When AgCuSn(001) surface (I4/mmm) (6.4 Å film) is calculated with GGA-PBE (remark: doubtful: the k-mesh, or the interpolation on it, may be too coarse), the density of states N(E) averaged over approximately E_F ± 0.2 eV is 0.251 states/eV per atom.
We ran r2SCAN+rVV10 on Ta2CrSi6(001) surface (C222) (19.4 Å film) (remark: doubtful) and found that its E_vac − E_F is 3.9 eV.
When TiGeSi2N4O2 (P1) is calculated with GGA-PBE, the ρ is 3.243 g cm⁻³, the mean nearest-neighbour distance is 1.726 Å, the a is 5.122 Å, the unit-cell edge length b is 5.458 Å, the length of lattice vector c is 5.462 Å and the avg. distance from Ge to its 4 NNs is 1.828 Å.
When a (110) film of ZnSe (about 10 Å thick) is calculated with revTPSS, the conduction band minimum below the vacuum level is 3.6 eV.
When PdSe2 (distorted pyrite-type orthorhombic, Pbca) is measured, the density is 6.77 g/cm³. We ran GGA-PBEsol on pyrite-type PdSe2 and found that its a is 6.153 Å, its ρ is 7.538 g cm⁻³, its mean nearest-neighbour distance is 2.492 Å and its shortest nearest-neighbor distance is 2.453 Å.
Experimentally, ScB2 (P6/mmm) has a work function of 2.8 eV (Richardson value, stabilized emission, A = 4.6 A/cm2/K2, thermionic emission). We ran r2SCAN meta-GGA on AlB2-type ScB2(10-11) surface (P6/mmm) (10.7 Å film) and found that its E_vac − E_F is 3.8 eV.
When a neutral Si vacancy (6-fold site) in NbReSi (P31m) (27-atom cell, from the pure elements) is calculated with GGA-PBEsol, the energy of formation is 1.7 eV.
We ran GGA-PBE on MgTiO3 (C2/m) and found that its electron band mass is 3.00 m_e.
We ran PET-OMAD-S (machine-learned potential) on Ba4I5Cl3 (Pm) and found that its bulk modulus K is 24 GPa.
We ran GGA-PBE on a neutral tantalum-on-phosphorus antisite defect (Ta(P)) in TaP2 (I4/mmm) (27-atom cell) and found that its density of states N(E) averaged over approximately E_F ± 0.4 eV is 0.422 states/eV per atom.
When a neutral copper-on-silicon antisite defect (Cu(Si)) in ZrCuSiAs (P4/nmm) (32-atom cell, from the pure elements) is calculated with GGA-PBEsol, the energy of formation is 1.0 eV.
We ran GGA-PBEsol on a carbon atom occupying a nitrogen lattice site (C(N)) (next to 1 Ga, 2 Mg and 1 Sn) in MgScGaSnN4 (Pm) (under +3.6% of biaxial strain in the (100) plane (on the ordered crystal's own axes), 1 in 16) and found that its M_tot per cell is 1 μ_B and its highest spin magnetic moment among all atomic sites is 0.395 μ_B.